Relaxed structures from a DFT study of interstitial Ni at the Ga core of the 30° Shockley partial in GaP (F-43m)

They can include metastable forms and reference structures, such as a clean host or a free molecule. Learned potentials proposed many of the starting structures, and made any amorphous part.

The defect in the dipole's cell (Ga288NiP288, charge +2), relaxed in r2SCAN:
577
Lattice="20.6184 -18.908 0.9328 19.5518 18.908 -0.8187 0 0 15.4207" pbc="T T T"
P 12.016 9.033 -0.327
Ga 27.62 9.834 -0.262
P 16.535 5.896 -0.162
Ga 25.435 6.689 -0.168
P 18.738 9.035 -0.15
P 25.409 9.04 -0.185
Ga 14.257 9.823 -0.223
P 14.277 12.196 -0.214
Ga 16.601 3.54 -0.092
Ga 23.282 3.535 -0.056
P 23.224 5.892 -0.121
Ga 18.764 6.676 -0.128
Ga 20.964 9.818 -0.141
P 20.966 12.177 -0.119
Ga 16.52 12.975 -0.137
Ga 23.187 12.962 -0.141
P 16.575 15.342 -0.071
P 23.208 15.32 -0.077
P 21.072 2.744 -0.038
Ga 18.821 16.137 -0.036
P 18.977 -0.396 0.089
P 25.634 -0.406 0.094
Ga 14.633 0.397 0.07
Ga 21.19 0.388 0.084
P 23.591 -3.551 0.233
P 16.891 -3.536 0.217
Ga 19.107 -2.752 0.192
P 12.476 -0.44 0.152
Ga 12.496 -2.805 0.286
Ga 25.816 -2.765 0.275
P 28.167 -6.686 0.41
P 30.433 -3.468 0.425
Ga 10.316 -6.051 0.456
Ga 30.406 -5.866 0.502
P 10.347 -3.739 0.461
P 8.07 -6.734 0.578
Ga 5.861 -2.789 0.689
Ga 32.721 -2.754 0.782
P 5.904 -0.413 0.821
Ga 3.756 0.424 0.918
P 39.589 -0.398 1.027
Ga 30.995 0.645 1.015
P 33.043 -0.415 1.139
Ga 37.374 0.406 1.06
P 4.059 2.771 1.151
Ga 6.33 3.538 1.222
P 6.384 5.899 1.326
Ga 33.192 3.644 1.4
P 33.213 5.981 1.464
Ga 8.639 6.65 1.512
P 9.212 -0.6 1.62
P 10.987 2.694 1.635
P 30.994 2.908 1.608
Ga 10.893 9.841 1.574
Ga 13.216 3.526 1.747
P 13.163 5.887 1.672
Ga 15.4 6.677 1.748
Ga 28.744 6.772 1.666
P 15.384 9.041 1.718
P 28.74 9.106 1.663
Ga 26.603 3.557 1.797
P 19.886 5.891 1.81
P 26.558 5.915 1.754
Ga 22.106 6.676 1.805
P 22.078 9.033 1.784
Ga 17.619 9.822 1.771
Ga 24.297 9.819 1.752
P 17.632 12.186 1.791
P 24.292 12.174 1.771
Ga 19.864 12.972 1.815
P 17.73 2.749 1.861
P 24.409 2.749 1.878
Ga 19.951 3.534 1.877
P 19.911 15.334 1.883
Ga 22.14 16.133 1.875
P 22.333 -0.403 2.023
P 29.067 -0.35 1.971
Ga 11.305 0.373 2.004
Ga 17.874 0.395 2.018
Ga 24.537 0.393 2.012
P 18.001 -16.139 2.094
Ga 20.234 -15.341 2.073
P 20.239 -3.54 2.129
Ga 15.784 -2.753 2.147
Ga 22.46 -2.761 2.142
P 15.662 -0.396 2.051
P 20.295 -12.98 2.159
Ga 15.879 -12.16 2.21
Ga 22.53 -12.196 2.176
P 15.874 -9.81 2.244
P 22.552 -9.833 2.21
Ga 18.096 -9.033 2.206
P 18.071 -6.677 2.196
P 24.785 -6.687 2.238
Ga 20.295 -5.898 2.187
P 13.577 -3.554 2.231
P 26.996 -3.529 2.229
Ga 24.789 -9.055 2.258
Ga 13.616 -5.91 2.269
Ga 27.023 -5.902 2.31
Ga 9.188 -2.886 2.312
Ga 29.23 -2.705 2.275
P 29.278 -9.876 2.408
Ga 11.419 -9.054 2.379
P 11.406 -6.71 2.406
P 31.53 -6.681 2.463
Ga 6.955 -5.956 2.518
Ga 33.783 -5.932 2.646
P 6.972 -3.606 2.564
Ga 7.209 0.39 2.631
P 33.836 -3.562 2.713
Ga 36.098 -2.776 2.804
P 2.718 -0.406 2.844
Ga 0.52 0.408 2.882
P 36.311 -0.408 3.005
Ga 34.147 0.448 3.043
P 7.499 2.707 3.138
P 34.26 2.802 3.297
Ga 32.105 6.736 3.416
Ga 9.78 3.438 3.487
Ga 29.879 3.646 3.541
P 9.774 5.828 3.471
P 12.015 9.034 3.526
P 29.881 5.982 3.556
Ga 12.013 6.653 3.575
Ga 14.257 9.815 3.636
Ga 27.624 9.857 3.601
P 14.354 2.741 3.716
P 27.721 2.783 3.739
P 16.528 5.891 3.693
P 23.229 5.895 3.735
Ga 18.759 6.676 3.727
Ga 25.44 6.691 3.685
P 18.737 9.037 3.703
P 25.415 9.046 3.671
Ga 20.965 9.823 3.712
P 14.28 12.185 3.65
P 20.975 12.186 3.734
Ga 16.521 12.965 3.722
Ga 23.2 12.975 3.712
P 21.084 2.746 3.817
Ga 16.589 3.531 3.765
Ga 23.292 3.538 3.797
P 16.577 15.33 3.794
P 23.25 15.339 3.775
Ga 18.818 16.129 3.825
P 19.021 -0.398 3.942
Ga 14.478 0.392 3.945
Ga 21.229 0.391 3.94
Ga 27.892 0.437 3.871
P 21.33 -16.136 3.994
Ga 16.93 -15.322 4.044
Ga 23.572 -15.341 4.015
Ga 19.122 -2.755 4.048
P 12.234 -0.415 4.048
P 25.699 -0.399 3.95
P 16.97 -12.964 4.124
P 23.64 -12.981 4.106
Ga 19.196 -12.181 4.096
P 19.206 -9.822 4.13
Ga 21.435 -9.042 4.134
P 21.42 -6.68 4.121
Ga 16.958 -5.899 4.126
P 16.908 -3.543 4.071
P 23.607 -3.542 4.087
Ga 12.442 -2.767 4.145
Ga 25.839 -2.761 4.125
Ga 25.884 -12.206 4.176
P 25.914 -9.838 4.199
Ga 14.764 -9.041 4.185
P 14.741 -6.689 4.18
Ga 23.652 -5.905 4.151
P 12.548 -9.835 4.269
Ga 28.158 -9.062 4.308
P 28.168 -6.68 4.264
Ga 10.26 -5.89 4.321
P 10.222 -3.502 4.331
P 30.425 -3.468 4.275
P 8.058 -6.704 4.439
Ga 30.407 -5.867 4.357
Ga 5.931 -2.788 4.537
Ga 32.702 -2.775 4.631
P 6.175 -0.421 4.631
Ga 3.927 0.398 4.741
P 32.972 -0.399 4.922
P 39.591 -0.41 4.905
Ga 37.412 0.414 4.946
P 4.085 2.759 4.996
Ga 6.346 3.527 5.062
P 6.393 5.894 5.169
Ga 33.228 3.65 5.261
P 33.213 5.984 5.329
Ga 31.001 0.641 5.406
Ga 8.643 6.651 5.359
Ga 10.893 9.843 5.428
P 10.945 2.67 5.514
P 31.004 2.923 5.478
P 13.151 5.871 5.531
Ga 28.762 6.733 5.5
P 28.748 9.077 5.503
Ga 13.195 3.502 5.611
P 26.562 5.914 5.609
Ga 15.392 6.665 5.605
P 15.381 9.031 5.576
P 22.074 9.033 5.638
Ga 17.617 9.816 5.627
Ga 24.292 9.817 5.604
P 17.634 12.18 5.649
P 24.285 12.17 5.63
P 17.731 2.749 5.71
P 24.413 2.746 5.736
Ga 19.95 3.536 5.725
Ga 26.602 3.561 5.664
P 19.884 5.892 5.662
Ga 22.103 6.677 5.656
Ga 19.866 12.969 5.669
P 19.918 15.332 5.736
Ga 22.147 16.137 5.719
P 15.675 -0.403 5.845
Ga 17.878 0.395 5.833
Ga 20.237 -15.332 5.933
P 22.363 -0.399 5.885
P 29.014 -0.385 5.896
Ga 24.583 0.393 5.874
P 18.009 -16.13 5.956
P 20.297 -12.973 6.016
Ga 22.529 -12.187 6.033
Ga 20.298 -5.896 6.044
P 20.246 -3.537 5.988
Ga 15.783 -2.759 5.984
Ga 22.471 -2.758 5.997
Ga 15.885 -12.16 6.07
P 15.875 -9.81 6.105
P 22.553 -9.826 6.065
Ga 24.79 -9.052 6.116
Ga 18.098 -9.032 6.064
P 18.073 -6.675 6.056
P 24.787 -6.685 6.095
Ga 13.619 -5.918 6.108
P 13.578 -3.562 6.051
P 26.999 -3.534 6.091
Ga 11.178 0.364 6.053
Ga 11.42 -9.067 6.196
P 11.408 -6.722 6.194
Ga 27.025 -5.907 6.169
Ga 29.244 -2.756 6.16
P 29.28 -9.875 6.259
P 31.529 -6.68 6.319
Ga 6.946 -5.962 6.388
Ga 9.157 -2.883 6.38
Ga 33.781 -5.927 6.501
P 6.947 -3.618 6.459
P 33.829 -3.553 6.568
P 2.756 -0.4 6.645
Ga 36.093 -2.776 6.658
Ga 0.555 0.408 6.709
Ga 7.08 0.408 6.683
P 36.28 -0.404 6.844
Ga 34.112 0.46 6.894
P 7.461 2.735 7.013
P 9.155 -0.593 7.066
P 34.257 2.807 7.166
P 9.766 5.84 7.328
Ga 32.103 6.756 7.281
Ga 9.757 3.458 7.355
Ga 29.877 3.651 7.445
P 29.884 5.985 7.416
Ga 12.01 6.655 7.429
P 12.015 9.034 7.379
Ga 27.622 9.829 7.444
P 16.534 5.896 7.548
Ga 25.432 6.69 7.537
P 25.408 9.04 7.522
Ga 14.257 9.818 7.49
P 14.278 12.19 7.505
P 14.376 2.74 7.569
P 27.72 2.796 7.612
Ga 16.599 3.54 7.617
Ga 23.278 3.538 7.648
P 23.222 5.893 7.585
Ga 18.762 6.676 7.581
P 18.737 9.035 7.559
Ga 20.963 9.818 7.568
P 20.965 12.177 7.592
Ga 16.522 12.969 7.576
Ga 23.186 12.962 7.569
P 16.579 15.335 7.647
P 23.209 15.321 7.634
P 21.07 2.744 7.666
Ga 18.826 16.134 7.678
P 21.339 -16.136 7.846
P 18.978 -0.396 7.789
P 25.726 -0.398 7.837
Ga 14.63 0.397 7.778
Ga 21.192 0.388 7.777
Ga 27.919 0.467 7.827
Ga 16.932 -15.323 7.906
Ga 23.581 -15.343 7.862
P 16.891 -3.537 7.925
P 23.611 -3.54 7.943
Ga 19.108 -2.753 7.898
P 12.474 -0.441 7.861
P 16.97 -12.966 7.984
P 23.643 -12.983 7.954
Ga 19.196 -12.182 7.954
Ga 25.889 -12.217 8.025
P 19.207 -9.823 7.987
Ga 14.755 -9.033 8.042
Ga 21.436 -9.043 7.991
P 14.727 -6.679 8.038
P 21.422 -6.682 7.977
Ga 16.948 -5.895 7.981
Ga 23.653 -5.905 8.008
Ga 12.494 -2.806 7.995
Ga 25.844 -2.765 7.991
P 12.531 -9.805 8.126
P 25.916 -9.846 8.053
P 28.167 -6.686 8.123
Ga 28.159 -9.069 8.164
Ga 10.315 -6.053 8.165
Ga 30.408 -5.876 8.22
P 10.346 -3.74 8.171
P 30.431 -3.477 8.155
P 8.07 -6.738 8.286
Ga 5.86 -2.786 8.399
Ga 32.71 -2.756 8.495
P 5.905 -0.411 8.532
Ga 3.758 0.425 8.631
P 39.614 -0.402 8.747
P 32.993 -0.393 8.768
Ga 37.409 0.407 8.792
P 4.058 2.771 8.862
Ga 6.33 3.537 8.932
P 6.383 5.897 9.036
Ga 33.207 3.645 9.138
P 33.212 5.98 9.185
Ga 8.639 6.647 9.222
P 9.212 -0.6 9.33
P 10.987 2.694 9.344
Ga 10.893 9.834 9.284
P 30.994 2.906 9.357
P 13.162 5.887 9.382
Ga 28.754 6.743 9.358
P 15.384 9.038 9.431
P 28.744 9.084 9.358
Ga 13.215 3.526 9.456
Ga 26.578 3.577 9.531
P 19.884 5.891 9.518
P 26.552 5.926 9.46
Ga 15.4 6.675 9.46
Ga 22.104 6.676 9.513
P 22.077 9.033 9.493
Ga 17.619 9.819 9.483
Ga 24.295 9.819 9.459
P 17.633 12.182 9.504
P 24.292 12.174 9.479
Ga 19.865 12.969 9.527
P 17.728 2.748 9.569
P 24.393 2.749 9.582
Ga 19.948 3.533 9.583
P 19.914 15.331 9.596
Ga 22.142 16.131 9.587
P 22.314 -0.406 9.713
Ga 11.306 0.372 9.714
Ga 17.87 0.394 9.719
Ga 24.51 0.393 9.701
Ga 31.145 0.627 9.699
P 18.006 -16.136 9.816
Ga 20.238 -15.34 9.789
P 20.236 -3.542 9.835
Ga 22.457 -2.763 9.846
P 15.659 -0.398 9.757
P 20.296 -12.98 9.872
Ga 15.881 -12.161 9.928
Ga 22.53 -12.198 9.887
P 22.549 -9.836 9.921
Ga 18.095 -9.034 9.917
P 18.07 -6.679 9.905
Ga 20.293 -5.9 9.895
P 13.576 -3.556 9.939
Ga 15.782 -2.755 9.854
P 29.043 -0.422 9.868
P 15.872 -9.812 9.956
Ga 24.786 -9.062 9.969
P 24.778 -6.697 9.95
Ga 13.615 -5.913 9.979
Ga 27.015 -5.923 10.028
P 26.984 -3.553 9.954
Ga 9.188 -2.886 10.022
Ga 29.229 -2.788 10.043
P 29.277 -9.88 10.118
Ga 11.418 -9.061 10.087
P 11.405 -6.715 10.114
P 31.528 -6.693 10.177
Ga 6.954 -5.955 10.224
P 6.972 -3.605 10.273
Ga 7.21 0.39 10.343
Ga 33.776 -5.926 10.358
P 33.821 -3.555 10.427
Ga 36.09 -2.782 10.515
P 2.726 -0.408 10.558
Ga 0.531 0.405 10.601
P 36.302 -0.415 10.706
Ga 34.127 0.413 10.763
P 7.499 2.707 10.849
P 34.248 2.784 11.032
Ga 32.092 6.733 11.136
Ga 9.781 3.437 11.198
P 9.774 5.827 11.182
P 12.015 9.03 11.238
Ga 29.854 3.654 11.297
P 29.863 5.99 11.269
Ga 12.013 6.651 11.285
Ga 14.255 9.817 11.346
Ga 27.625 9.854 11.296
P 14.354 2.741 11.427
P 27.688 2.79 11.449
P 16.529 5.89 11.404
P 23.226 5.896 11.442
Ga 18.76 6.674 11.438
Ga 25.435 6.696 11.397
P 18.738 9.035 11.415
P 25.414 9.05 11.378
Ga 20.966 9.821 11.424
P 14.277 12.188 11.359
P 20.976 12.183 11.446
Ga 16.52 12.964 11.432
Ga 23.201 12.973 11.423
P 21.076 2.746 11.524
Ga 16.59 3.53 11.476
Ga 23.283 3.54 11.508
P 16.574 15.327 11.502
P 23.251 15.337 11.486
Ga 18.815 16.127 11.534
P 19.008 -0.401 11.644
Ga 21.21 0.39 11.636
Ga 27.732 0.446 11.628
P 21.332 -16.138 11.708
Ga 23.573 -15.344 11.728
P 25.581 -0.418 11.652
Ga 14.481 0.392 11.655
Ga 16.914 -15.328 11.763
P 16.965 -12.969 11.84
P 23.638 -12.985 11.818
Ga 19.191 -12.186 11.808
P 19.2 -9.827 11.841
Ga 21.429 -9.049 11.845
P 21.41 -6.689 11.832
Ga 16.956 -5.902 11.835
P 23.584 -3.555 11.796
P 16.904 -3.545 11.779
Ga 19.117 -2.757 11.755
Ga 25.81 -2.774 11.84
P 12.236 -0.415 11.758
Ni 30.549 -0.154 11.825
Ga 25.881 -12.213 11.887
P 25.908 -9.848 11.91
Ga 14.76 -9.042 11.897
P 14.739 -6.69 11.89
Ga 23.64 -5.917 11.862
Ga 12.443 -2.767 11.854
P 12.544 -9.836 11.98
Ga 28.151 -9.077 12.02
P 28.156 -6.702 11.98
Ga 10.26 -5.89 12.029
P 10.222 -3.502 12.04
P 30.413 -3.523 12.017
P 8.059 -6.706 12.14
Ga 30.397 -5.903 12.079
Ga 5.933 -2.79 12.248
Ga 32.671 -2.729 12.33
P 6.178 -0.423 12.344
P 32.682 -0.345 12.495
Ga 3.93 0.396 12.455
P 39.581 -0.411 12.612
Ga 37.396 0.407 12.651
P 4.087 2.757 12.708
Ga 6.347 3.525 12.773
P 6.392 5.891 12.881
Ga 33.172 3.641 12.993
P 33.205 5.981 13.043
Ga 8.643 6.648 13.071
Ga 10.895 9.835 13.143
P 10.946 2.67 13.225
P 30.942 2.98 13.225
P 13.152 5.87 13.242
Ga 28.744 6.763 13.203
P 28.74 9.099 13.207
Ga 13.197 3.502 13.322
P 26.553 5.92 13.319
Ga 15.393 6.665 13.316
P 15.381 9.032 13.285
P 22.077 9.032 13.349
Ga 17.618 9.816 13.338
Ga 24.294 9.816 13.316
P 24.287 12.169 13.341
P 17.732 2.748 13.422
P 24.399 2.75 13.445
Ga 19.951 3.534 13.438
Ga 26.594 3.566 13.391
P 19.886 5.891 13.374
Ga 22.106 6.675 13.369
P 17.634 12.181 13.359
Ga 19.866 12.969 13.379
P 19.917 15.332 13.445
Ga 22.146 16.136 13.429
P 28.857 -0.442 13.497
Ga 17.882 0.394 13.546
Ga 20.231 -15.337 13.645
P 15.678 -0.402 13.557
P 22.307 -0.406 13.59
Ga 24.503 0.393 13.577
P 18.003 -16.137 13.667
P 20.292 -12.979 13.727
Ga 22.524 -12.194 13.744
P 20.233 -3.544 13.698
Ga 15.784 -2.758 13.695
Ga 22.453 -2.764 13.707
Ga 15.872 -12.161 13.782
P 15.871 -9.811 13.817
P 22.545 -9.835 13.776
Ga 24.781 -9.064 13.827
Ga 18.093 -9.035 13.775
P 18.068 -6.679 13.767
P 24.769 -6.702 13.805
Ga 13.619 -5.915 13.818
Ga 20.291 -5.902 13.755
P 13.579 -3.56 13.761
P 26.957 -3.564 13.802
Ga 11.181 0.364 13.764
Ga 11.418 -9.061 13.905
P 11.408 -6.717 13.904
Ga 27.004 -5.928 13.88
Ga 29.188 -2.771 13.864
P 29.279 -9.88 13.972
P 31.531 -6.692 14.034
Ga 30.853 0.772 13.985
Ga 6.949 -5.966 14.096
Ga 9.158 -2.884 14.091
Ga 33.775 -5.912 14.202
P 6.949 -3.621 14.168
P 33.819 -3.535 14.26
Ga 36.083 -2.77 14.358
P 2.75 -0.401 14.355
Ga 0.546 0.405 14.417
Ga 7.082 0.407 14.394
P 36.221 -0.399 14.518
Ga 34.002 0.407 14.56
P 7.462 2.734 14.725
P 9.157 -0.594 14.776
P 34.233 2.77 14.868
P 9.767 5.84 15.04
Ga 32.095 6.772 14.989
Ga 9.758 3.458 15.067
P 29.854 6.074 15.137
Ga 12.011 6.655 15.142
Ga 29.873 3.767 15.167
P 14.378 2.741 15.281
P 27.736 2.779 15.303
Ga 27.82 0.404 15.474
P 21.338 -16.139 15.554
Ga 16.904 -15.339 15.608
Ga 23.581 -15.345 15.572
P 16.961 -12.977 15.69
P 23.643 -12.985 15.665
Ga 19.187 -12.19 15.663
Ga 25.889 -12.217 15.736
P 19.201 -9.83 15.697
Ga 21.43 -9.049 15.702
P 14.729 -6.674 15.749
P 21.414 -6.688 15.688
Ga 16.949 -5.893 15.692
Ga 23.643 -5.912 15.718
P 12.532 -9.791 15.837
P 25.915 -9.847 15.763
Ga 14.756 -9.026 15.752
Ga 28.158 -9.068 15.874
